Computed values

MoMg3O6 in No. 146 / r²SCAN (remark: without LO-TO splitting) / highest phonon wavenumber at q = 0 (without LO–TO splitting): 791 cm-1
Sr5MnS6 in C2/m / r²SCAN+rVV10 (remark: without LO-TO splitting) / highest phonon wavenumber at q = 0 (without LO–TO splitting): 269 cm-1
Ga2MgTeO6 in No. 15 / r²SCAN (remark: without LO-TO splitting) / highest phonon wavenumber at q = 0 (without LO–TO splitting): 778 cm-1
Ra3TiS5 in I4/mcm / r²SCAN+rVV10 (remark: without LO-TO splitting) / highest phonon wavenumber at q = 0 (without LO–TO splitting): 465 cm-1
MnSbS2Cl in Pnma / r²SCAN+rVV10 (remark: without LO-TO splitting) / highest phonon wavenumber at q = 0 (without LO–TO splitting): 337 cm-1
HfSrO3 in No. 127 / r²SCAN (remark: without LO-TO splitting) / highest phonon wavenumber at q = 0 (without LO–TO splitting): 797 cm-1
Tm2BaS4 in No. 62 / r²SCAN+rVV10 (remark: without LO-TO splitting) / highest phonon wavenumber at q = 0 (without LO–TO splitting): 335 cm-1
double perovskite OsLa2LiO6 / r²SCAN (remark: without LO-TO splitting) / highest phonon wavenumber at q = 0 (without LO–TO splitting): 709 cm-1
LaZnFeSnO6 in Pc / r²SCAN+U (remark: without LO-TO splitting) / highest phonon wavenumber at q = 0 (without LO–TO splitting): 712 cm-1
Nb2Mg2O7 in No. 12 / r²SCAN (remark: without LO-TO splitting) / highest phonon wavenumber at q = 0 (without LO–TO splitting): 923 cm-1
FeTe in No. 67 / r²SCAN+rVV10 (remark: without LO-TO splitting) / highest phonon wavenumber at q = 0 (without LO–TO splitting): 254 cm-1
CsNbN2 in Fd-3m / r²SCAN (remark: has imaginary modes; without LO-TO splitting) / highest phonon wavenumber at q = 0 (without LO–TO splitting): 1078 cm-1
KH4F5 in I41/a / r²SCAN (remark: without LO-TO splitting) / highest phonon wavenumber at q = 0 (without LO–TO splitting): 3404 cm-1
MnSrPF in No. 129 / r²SCAN (remark: without LO-TO splitting) / highest phonon wavenumber at q = 0 (without LO–TO splitting): 340 cm-1
calcite-type FeBO3 / r²SCAN+U (remark: without LO-TO splitting) / highest phonon wavenumber at q = 0 (without LO–TO splitting): 1227 cm-1
VMg2O4 in No. 141 / PBEsol+U (remark: without LO-TO splitting) / highest phonon wavenumber at q = 0 (without LO–TO splitting): 761 cm-1